DFT results

Ca2GeO4 (Pbca), (101) surface by r2SCAN → surface energy 1.30 J/m²
CaNb2O6 (Pbcn), (311) surface by r2SCAN → surface energy 0.98 J/m²
Si3B4O12 (C2) by HSE06 → calculated band gap 7.68 eV
Pt3TiO8 (P-1) by r²SCAN+U → volume 13.1 Å³ per atom
Rb2CdZn2GeTe6 (C2/c) by r2SCAN → net moment 0.00 μB per atom
Hf2TaO2N3 (Cmcm), temperature: 300, grain: 20 by Boltzmann equation in PET-MAD, on a structure that the potential relaxed and DFT didn't → share of the lattice thermal conductivity that is tunnelling between modes at 300 K by the Boltzmann equation in a learned potential 4.54 %, share of the heat-carrying phonons' scattering that is by four-phonon collisions at 300 K by the Boltzmann equation in a learned potential 9.0 %, free path beyond which half of the heat is carried at 300 K by the Boltzmann equation in a learned potential 40.9 nm, lattice thermal conductivity along a at 300 K by the Boltzmann equation in a learned potential 13.64 W/(m K), lattice thermal conductivity along b at 300 K by the Boltzmann equation in a learned potential 7.31 W/(m K), lattice thermal conductivity along c at 300 K by the Boltzmann equation in a learned potential 10.42 W/(m K)
ZrAgIn (F-43m) by r2SCAN → density 7.70 g/cm³, cohesive energy 3.81 eV/atom
Al2VO5 (C2/c) by HSE06 → calculated least direct gap 3.33 eV
WMoB8 (P-6m2) by r2SCAN → shear modulus 227 GPa, Young's modulus 544 GPa
tristrontium aluminate (Sr3Al2O6) (R3c), (0001) surface by r2SCAN (remark: perhaps lowered by a distortion) → surface energy 1.21 J/m²
BaFe3PtSb12 (R-3), temperature: 300, grain: 50, mass of: Ba, mass: 39.0 by Boltzmann equation in PET-MAD, on a structure that the potential relaxed and DFT didn't, with Ba's mass set to 39 → mean lattice thermal conductivity in grains of 50 nm at 300 K by the Boltzmann equation in a learned potential, with one element's mass changed 2.99 W/(m K)
Cu24MgAl7S32 (Cmm2) by r2SCAN → density 3.99 g/cm³, energy above competing phases 8 meV/atom, cohesive energy 3.99 eV/atom, states at Fermi level 0.59 per eV per atom
KHI2 (C2/m) by r²SCANh → calculated band gap 4.41 eV
Co3Zn (Pm-3m) by r2SCAN → energy of formation 0.07 eV per atom
U2Fe2C3 (C2/m) by r2SCAN → transmittance of daylight through a film 10 nm thick 22 %, plasmonic quality −ε1/ε2 at 633 nm 0.04, reflectance at 633 nm 58 %, contrast of the reflectance between polarisations at 633 nm 6 points, mean ε2 of the transitions between bands from 800 to 2500 nm 46.4, mean absorption of a small sphere in water from 700 to 1350 nm 3.6 μm² per μm³
CaIrO3 (Pnma) by r²SCAN, from the optical spectrum → plasma energy of the free electrons 1.94 eV
HgIn2Te4(21-31) surface (R3) by r2SCAN → surface energy 0.31 J/m²
strontium tellurite (SrTeO3) (C2/c) by HSE06 → calculated band gap 4.22 eV
CaBe3TeO7 (P63mc) by r²SCAN, of the electrons alone, at long wavelengths → birefringence 0.038, refractive index 1.878
FeTi6SbO16 (C2/m) by r2SCAN → calculated band gap with spin-orbit coupling 1.79 eV
Ga4O3(AsO4)2 (P1) by r²SCAN+D4 → bulk modulus 49 GPa
LiIn3AlAs3Se2 (Imm2) by r²SCAN+rVV10 → volume 26.0 Å³ per atom
Zr5Mo(40-1) surface (C2/m) by r2SCAN → work function 3.43 eV
MnGaAl2Sb3Se (R3m) by HSE06 → volume 28.6 Å³ per atom
Ag3InGa2Se6 (I-4) by HSE06 → calculated band gap 1.26 eV
LiGaAlAsTe2 (Cmc21), bands: hse06, direction: fastest, kelvin: 300, field: 100, length: 50 by ensemble Monte Carlo (on r²SCAN's valleys corrected by HSE06) → electron mobility along the field by Monte Carlo 1200 cm²/(V s)
Cs2CdSiO4 (Pca21) by r²SCAN+rVV10 → density 5.34 g/cm³, energy above competing phases 14 meV/atom, cohesive energy 4.62 eV/atom
HgTe (P42/mnm) by r²SCAN+rVV10 → density 7.42 g/cm³, energy above competing phases 57 meV/atom, cohesive energy 1.73 eV/atom, states at Fermi level 0.00 per eV per atom [experiment: HgTe (F-43m): cohesive energy 295 kJ/mol (heats of formation); HgTe (cubic, F-43m): density 8120 kg/m³]
Mg6HfN2 (P-3m1) by r2SCAN → density 3.74 g/cm³, energy above competing phases 79 meV/atom, cohesive energy 3.58 eV/atom, states at Fermi level 0.27 per eV per atom
In2Sn (P-3m1), (10-10) surface by r²SCAN+rVV10 → work function 4.08 eV
NiAu6 (R-3m) by r2SCAN → largest atomic moment 0.56 μB, magnetisation 0.05 T, size of the spin polarisation at Fermi level 20 %, lead of parallel spins over the best other order 9 meV per magnetic atom
HfTaO3N (P21) by r²SCANh → electronic permittivity 5.63, lowest optical vibration at Γ 126 cm⁻¹, highest vibration at Γ, with the longitudinal shift 836 cm⁻¹